## Cu2Co2MoTa3 [P4mm]
SevenNet-l3i5 (machine-learned potential) results
mean atomic volume: 14.2 Å³/atom

## LaB4C4 [P-6m2], -1.2% biaxial strain in the (0001) plane
DFT-LDA results
mean atomic volume: 12.3 Å³/atom

## CoFeV2 [P4/mmm]
GGA-PBEsol results
mean atomic volume: 11.5 Å³/atom

## HfMg2O4 [C2/m]
r²SCAN results
mean atomic volume: 12.6 Å³/atom

## LiNbO3-type zinc metagermanate [R3c], at 1.5 GPa
GGA-PBEsol results
mean atomic volume: 9.5 Å³/atom

## Zn5Be2S7 [R3m], +3% biaxial strain in the (0001) plane
GGA-PBEsol results
mean atomic volume: 18.6 Å³/atom

## RhFe7Mn4Si4 [P-43m]
MACE-MPA-0 (machine-learned potential) results
mean atomic volume: 11.2 Å³/atom

## In2Sc5N7 [C2/m], C2/m order with 33% unlike pairs
r²SCAN results
mean atomic volume: 11.8 Å³/atom

## Al2Cd3Sr [P6/mmm]
MS-PBEl results
mean atomic volume: 23.8 Å³/atom

## PtMo3S7Te [Pm], +2.4% uniaxial strain along [100]
GFN1-xTB (tight binding) results
remark: doubtful: it relaxed to a cell whose proportions differ from the given one's by over 8%
mean atomic volume: 19.1 Å³/atom

## V2MgP2O10 [C2/m]
PET-OMat-S (machine-learned potential) results
mean atomic volume: 12.2 Å³/atom

## Zn2Au2F7 [C2/m]
GGA-PBEsol results
mean atomic volume: 18.1 Å³/atom

## Ti5Co4Nb [P4/mmm]
PET-OMat-S (machine-learned potential) results
mean atomic volume: 14.1 Å³/atom

## Ba2ZnMoO6 [Fm-3m]
HSEsol results
mean atomic volume: 12.9 Å³/atom

## AuPF6 [Fm-3m]
DFT-LDA results
mean atomic volume: 16.1 Å³/atom

## ScCsS2 [P6_3/mmc]
HSE results
mean atomic volume: 25.8 Å³/atom

## BaSrRu2O6 [P63/mmc]
r²SCAN results
mean atomic volume: 13.1 Å³/atom

## Cu2Hf [I4/mmm]
WC results
mean atomic volume: 14.5 Å³/atom

## Pb4SSeTe2 [Cmmm]
PET-OMat-S (machine-learned potential) results
mean atomic volume: 32.2 Å³/atom

## Ti4PtNiAl6 [Imm2], +1% biaxial strain in the (001) plane
MACE-MPA-0 (machine-learned potential) results
mean atomic volume: 15.3 Å³/atom

## K2RuF6 [P-3m1]
DFT-LDA results
mean atomic volume: 12.9 Å³/atom

## Mg2MnIBr5 [Cm], spins alternating (001) planes
r²SCAN+rVV10 results
mean atomic volume: 28.0 Å³/atom

## CdPbF4 [P4/mmm], at 20 GPa
GGA-PBEsol results
mean atomic volume: 12.7 Å³/atom

## Ga2ZnW [I-4m2]
DFT-LDA results
mean atomic volume: 14.1 Å³/atom